Simulation summary

Task: estimate the DFT-r2SCAN result for Ni<sub>2</sub>B [I4/mcm] (4.5 GPa).
Answer: relative change in volume ΔV/V<sub>0</sub> -1.561 %